elemental ruthenium (Ru) (space group P6_3/mmc, No. 194), C-H interstitial pair, supercell: 96 sites, separation: 2.39 Å, shared host neighbors: 3, Ru neighbors: 6 for C, 6 for H by PBEsol on rescaled r2SCAN geometries (remark: not checked against measurements) -> binding energy (positive if they attract) -0.123 eV
the product complex of the gas-phase ligand exchange TiH2Cl2 + SiH4 → TiH3Cl + SiH3Cl, singlet by PBE0-D3(BJ)//ωB97X-D3(BJ) (remark: not checked against measurements) -> enthalpy at 298 K relative to the separated reactants 70.3 kJ/mol
amorphous In-Ga mixed oxide with a molar In-to-Ga ratio of 1:2, Ga atom (bonded to 6 O at 1.89 to 2.25 Å), non-defective cell, melt-quench realization 3 by r2SCAN with semicore states (remark: such values missed their lab check; a learned potential made the glass) -> quadrupole coupling C_Q of ⁷¹Ga 19.0 MHz
OH-terminated amorphous SiO2 (4.1 OH nm⁻²), band of the bend of OH bonded to Si (mixed with the motion of the slab's own bonds; the 3rd highest in wavenumber of 3 such; one mode per cell) at the reacting site before the step O-H* + Si(nPr)(OMe)3 → O-Si(OMe)3* + C3H8, cell area 1.5 nm² by r2SCAN+rVV10 (remark: such values missed their lab check in r2SCAN+rVV10; one small patch, and a learned potential made the glass; less sure, as it couples to atoms that were held) -> harmonic wavenumber 832 cm-1
c-boron nitride, silicon incorporated on the boron sublattice neighboring a nitrogen vacancy, charge -1, spin 1/2, about C1 symmetry, nucleus: Si with 3 N at 1.89 to 1.97 Å and 3 B at 2.00 to 2.14 Å, part of the defect, 2.14 Å from the atom with the most spin by DD-PBE0 on HSE06 geometries (remark: the isotropic part lacks core polarization) -> isotropic ²⁹Si hyperfine coupling a 41.6 MHz, axial ²⁹Si hyperfine coupling b (A∥ = a + 2b) -30.4 MHz
cubic scandium sesquioxide (space group Ia-3, No. 206), bromine incorporated on the oxygen sublattice, Δμi = 0 for all elements, relative to the elemental phases by r2SCAN with HSE06 band edges (remark: not checked against measurements) -> formation energy with Fermi level in mid gap 5.31 eV, most stable charge with Fermi level in mid gap 1 e
near-interface O interstitial in Al2O3/Si(001), lower Si(001)/Al2O3 interface 2, 1.9 Å into the Si, charge 0 bonded to 2 Si, charge -2 bonded to 2 Si by DFT-HSE06 (remark: one site in one model; shallow levels aren't counted) -> stable charge across the gap of Si 0.00 e
supported Mg_5 cluster on 1L HfS2 (1T polytype), most stable cluster geometry obtained, surface reaction not included by r2SCAN+rVV10 (remark: this method missed its lab check) -> binding energy per atom against isolated adatoms (positive if bound) -0.08 eV, energy to detach one atom as an isolated adatom 0.16 eV, energy per atom relative to the bulk metal 0.37 eV, binding energy per atom against free atoms (positive if bound) 1.44 eV, energy to split into adsorbed clusters of 3 and 2 atoms 0.41 eV
ClF3 on the hydroxylated (001) facet of monoclinic-phase HfO2 bearing 7.6 bridging OH nm⁻², coverage 0.95 per nm², reacted: split into F2Cl (on Hf and O) and F (on Hf), 1 Cl-F bond opened by rev-vdW-DF2//r2SCAN+rVV10 (remark: not checked against measurements; other products may be lower) -> reactive adsorption energy from the gas (negative if exothermic) -2.25 eV
restructured amorphous Al2O3 bearing OH groups, of which 0.9 per nm² have been replaced with bromine, 1.11 nm² surface cell by r2SCAN+rVV10 (remark: a rebuilt layer, which a real surface needn't reach; one patch of a glass that a learned potential made) -> number of broken back bonds in the cell 1
Cr on free-standing pristine 1L 1H-WSe2 under +6% biaxial strain (tensile) by r2SCAN+rVV10 (remark: this method missed its lab check; the top is a crossing of two electronic states) -> energy relative to the free atom (at the transition state for passing through) -0.47 eV, energy relative to bulk Cr (at the transition state for passing through) 3.28 eV
MoSi2 (space group I4/mmm), free-standing 2.27 nm thick (110) film, 10 atomic layers, 300 K, current along [1-1-1] by PBEsol + non-self-consistent spin-orbit coupling on rescaled r2SCAN geometries (remark: not checked against measurements) -> ballistic conductance per width 7.65 G₀/nm, ballistic conductance per cross-sectional area 0.262 ×10¹⁵ S/m², ratio to the bulk's ballistic conductance per area 1.69, ratio to the bulk's conductivity (at the same constant relaxation time) 0.992
HfF4(100) surface, ligand transfer F* + SiBr4 → Br* + SiFBr3, which hands Br to a top Hf atom (originally bonded to 6 F), 1.52 nm² surface cell by r2SCAN+rVV10 -> zero-point correction to the activation barrier (from the adsorbed state) 0.00 eV, zero-point correction to the transition-state energy (relative to the separated reactants) 0.02 eV, zero-point correction to the adsorption energy before reaction 0.02 eV
short-circuited Mo(110)/Pca2_1-Hf0.5Zr0.5O2(001)/Mo(110) heterostructure, 8 cation planes thick, ordered alloy, bcc Mo strained to fit the film, single domain, polarization counted from cubic fluorite, with Ge in place of all the outermost cations at its top interface, polarized away from the top interface by LDA on r2SCAN+rVV10 geometries (remark: not checked against measurements; an interface reacted; the film became distorted at an interface) -> out-of-plane electric field in the film (negative if it opposes the polarization) -6.7 MV/cm
intermediate in the aqueous cleavage of the Si-O bond of Si(OH)3-OAl(OH)3⁻ (a cluster model of a silicate of Al) by acid hydrolysis with H3O⁺, 3 further explicit waters, etchant at 1 mol/L, associative path; at this point: adduct by ωB97M-V/SMD//B3LYP-D4 -> Si-O Wiberg bond order (bond to the leaving group) 0.51, intrinsic atomic orbital charge on the central Si 1.89 e, intrinsic atomic orbital charge on the leaving O -0.88 e
Si(100)-(2×1), with one OH and one H on each dimer, and every OH on the same side of the row, one impact of a neutral 25 eV Ar atom, incident along the normal, aimed at a point 0.1 Å from the highest Si atom, on a line that passes 0.97 Å from H 2.0 Å above the top and 0.73 Å from O 1.5 Å above the top, slab at 0 K, depths below the host's highest atom, negative above it by r2SCAN molecular dynamics (remark: the total energy wasn't well conserved; one trajectory, not a mean) -> gain in potential energy (at 1.2 fs) -0.01 eV, gain in potential energy (at 7.1 fs) 0.12 eV, gain in potential energy (at 13 fs) 1.47 eV, gain in potential energy (at 20.3 fs) 6.78 eV, gain in potential energy (at 21.4 fs) 7.13 eV, gain in potential energy (at 29.2 fs) 3.27 eV
diplatinum silicide (Pt2Si) (space group I4/mmm, No. 139), under [100] uniaxial tensile stress by DFT-r2SCAN -> volume change (at 9.7% tensile strain) 2.6 %
[Ti(C2H3O2)2(OH)3]⁻(aq), distorted octahedral, singlet, ligand bound by 3 carboxyl O; ligand, in any protonation state: acetate by B3LYP-D4/C-PCM with no outer waters -> highest harmonic wavenumber 3803 cm-1
hafnium zirconate (HfZrO4) (space group Pc, No. 7), fluorine incorporated on the oxygen sublattice neighboring tungsten incorporated on the hafnium sublattice, polar orthorhombic phase, Hf and Zr in alternate (001) planes, charge +1, spin 1, on the O site with 2 Hf and 1 Zr at a mean 2.11 Å, about C1 symmetry, nucleus: O with 1 W at 2.06 Å, 1 Hf at 2.15 Å and 2 Zr at 2.18 to 2.29 Å, 2.06 Å from the atom with the most spin by r2SCAN on HSE06 geometries -> quadrupole coupling eQVzz/h of ¹⁷O -1.68 MHz, net spin on the atom (in its Voronoi cell) 0.060 electrons
beta-Si3N4 (0001) (clean surface), C atom (bonded to 3 H and C; C-C 1.54 Å; one of 3 alike) of intact adsorbed W(NtBu)2(NMe2)2, adsorbed at a surface density of 0.67 × 10¹⁴ per cm² by r2SCAN on r2SCAN+rVV10 geometries (remark: the surface is metastable, as it has a lower form; partly dissociated, with a bond stretched by over 18%) -> Bader charge of C (ground state) 0.01 e, Bader charge of C (with the core hole, counting its charge) -1.10 e, adsorbate's gain of Bader electrons with the core hole (which overstates the charge transfer) 0.23, range of the initial-state C 1s shifts over the like atoms (highest less lowest) 0.09 eV
monoclinic zirconium(IV) oxide (space group P2_1/c, No. 14), magnesium incorporated on the zirconium sublattice neighboring an oxygen vacancy, charge -1, spin 1/2, on the O site with 3 Zr at a mean 2.09 Å, about C1 symmetry, nucleus: O with 4 Zr at 2.16 to 2.28 Å, 2.23 Å from the atom with the most spin by r2SCAN on HSE06 geometries (remark: in a test radical the isotropic part was over 25% off the all-electron value) -> isotropic ¹⁷O hyperfine coupling a -7.81 MHz, axial ¹⁷O hyperfine coupling b (A∥ = a + 2b) -1.59 MHz
hydrogen-free silicon oxycarbide glass with 9 atomic percent carbon (simulated as Si42C10O64), reaction Si-O + H2S → Si-SH + H-O of one molecule with one Si-O bond, scission of a representative 1.63 Å bond, with 4 O around the attacked silicon and 2 Si subtending 134° at the leaving oxygen by rev-vdW-DF2 on r2SCAN+rVV10 geometries (remark: not checked against measurements; the glass is a bond-switching model) -> energy of the molecule beside the bond before it reacts (relative to the free gas and the empty glass) -0.48 eV
luzonite Ga3AlAs4, rhenium incorporated on the aluminum sublattice, ordered alloy by DD-RSH-CAM (remark: a charge may not be stable) -> highest stable charge 2 e
hydrogen–nitrogen-vacancy complex in the vicinity of the Si(001)–Si2N2O interface, 0.2 Å from interface 1 on the Si side by DFT-r2SCAN (remark: one site in one model; one charge is only metastable; the passivant doesn't stay bonded at the defect; includes a wider rearrangement of the stack; its depth differs with its charge; the same calculation in HSE06 missed its lab check) -> transition level above valence band of Si (+2/+1) -0.23 eV